formula  space group  system  method  result
Cu<sub>2</sub>Ga<sub>2</sub>ScY  #164  -  PBEsol  ΔE<sub>f</sub> -0.56 eV per atom
Li<sub>2</sub>Sc<sub>2</sub>Se<sub>3</sub>Te  #5  -  LDA  m<sub>e</sub>* 1.03 m0
AlPdPt<sub>2</sub>  #127  -  PBEsol  bulk modulus B<sub>0</sub> 220 GPa
calcium trisulfide  #41  -1.5% (001) biaxial strain  LDA  strain energy per atom 2.756 meV/atom; ⟨σ<sub>∥</sub>⟩ (tension positive) -1.343 GPa
Al<sub>5</sub>N<sub>6</sub>Sc  #115  -  PBEsol  elastic stiffness coefficient c<sub>33</sub> 266.6 GPa; elastic stiffness coefficient c<sub>44</sub> 95.79 GPa; Poisson's ratio (Voigt–Reuss–Hill average) 0.306; longitudinal acoustic velocity (polycrystalline average) 9.586 km s⁻¹; isotropic aggregate V<sub>S</sub> 5.066 km s⁻¹; Debye temperature from elastic constants 756.7 K
AsBe<sub>4</sub>Li<sub>4</sub>P<sub>3</sub>  #44  -  r2SCAN  ΔE<sub>f</sub> -0.61 eV per atom
Ba<sub>2</sub>In<sub>3</sub>Mg  #8  under 2 GPa  HSE12s+SOC  calculated band-gap energy 0.00 eV
AsCaCdPSr  #36  -  vdW-DF-cx  calculated band-gap energy 0.89 eV